{"compound": "Pd6Sn2Te", "space_group": "P-62m", "method": "DFT (r2SCAN)", "principal component of the electric field gradient at the tin site [×10²¹ V/m²]": 17.9, "Sn quadrupolar asymmetry parameter η_Q": 0.00, "principal component of the electric field gradient at the tellurium site [×10²¹ V/m²]": 4.95, "Te quadrupolar asymmetry parameter η_Q": 0.00}